compound	symmetry	system	theory	remark	result
Y$_6$AuSe$_5$	#12	-	HSE	-	calculated band gap E$_g$ 0.00 eV
HgZn$_2$Se$_2$Te	#156	-	MS0	doubtful: it includes the strain energy of another functional's geometry	formation energy -0.45 eV/atom
Ge3Si7C2	P3m1	neutral O interstitial, 36-atom cell	r²SCAN	doubtful: the cells may differ in a second way, such as a distortion that only some of them made, so their differences needn't come from the stated change	density of states within about 0.4 eV of the Fermi energy 0.081 states/eV per atom
Sc$_3$RhGaAl$_2$Sn$_2$	#38	-	r²SCAN	-	volume 19.4 Å^3/atom
MgAgZn$_2$	#119	(100) face, film 8.2 angstroms in thickness	r²SCAN	-	average nearest-neighbor distance 2.644 Å; distance between the top and bottom atomic planes of the slab 7.163 Å; shortest interatomic distance 2.504 Å
ordered HfS$_{0.25}$Se$_{1.75}$	#6	Zr-on-Hf substitution (site 3 of 4), 1/8 substitution	GAM	-	calculated widest DOS gap near the Fermi level E$_F$ 0.531 eV; calculated HOMO-LUMO gap 0.531 eV
Ag$_2$HgGeS$_2$Te$_2$	#42	neutral vacant Ge site, 32-atom host supercell	GGA-PBEsol	-	density of states within about 0.4 eV of the Fermi energy 0.380 states/eV per atom
Pt$_7$In	#225	Ge-on-In substitution, 1/4 substitution	HSE	-	density of states within about 0.4 eV of the Fermi energy 0.790 states/eV per atom
Sc$_5$Al$_3$	#12	Ga-on-Al substitution (next to 12 Sc), 1/12 substitution	GGA-PBEsol	doubtful: it relaxed to a cell whose proportions differ from the given one's by over 8%	substitutional energy -0.32 eV
BaSr3Sn2O8	Amm2	-	GGA-PBEsol	-	formation energy -2.49 eV/atom
Al$_3$N$_2$As	#36	-	r²SCAN	-	calculated band gap E$_g$ 2.48 eV
Sn$_4$Se$_3$STe$_4$	#8	-	vdW-DF3-opt2	doubtful: it includes the strain energy of another functional's geometry	E$_{mix}$ (ref. SnSTe and SnSeTe, both P21/m) 0.492 meV atom⁻¹
Sc$_2$ZnO$_4$	#160	F-on-O substitution (site 2 of 4), 1/16 substitution	SevenNet-l3i5 (machine-learned potential)	-	substitutional energy 0.79 eV
K$_2$N$_2$Cl	#12	(010) face, film 8.4 angstroms in thickness	r²SCAN	-	average nearest-neighbor distance 2.175 Å; distance between the top and bottom atomic planes of the slab 6.486 Å; shortest interatomic distance 1.146 Å
InBi$_4$Te$_7$	#164	neutral antisite Te on the Bi sublattice (site 1 of 2), supercell size: 36 atoms, reference: pure elements	HSE06+D3(BJ)	doubtful: it includes the strain energy of another functional's geometry	defect formation energy 1.04 eV
InWO$_4$F	#12	P-on-O substitution (site 1 of 3), 1/16 substitution	optB88-vdW	-	total magnetic moment per cell 1.001 Bohr magnetons; max. atomic spin moment m$_s$ 0.335 Bohr magnetons